Calculated properties

crystal & symmetry & method & energy of formation [eV per atom] \\
\hline
RbMnHfF7 & Cmcm & r²SCAN+U & -3.61 \\
YFeCo & P4/nmm & DFT-PBE & -0.08 \\